Computed values

At the rVV10 level, Al2 Mo1 (I4/mmm, #139) shows an average volume per atom of 15.6 Å³ per atom.
At the r²SCAN level, TiWO5 (I4mm) shows an average volume per atom of 17.3 Å³ per atom.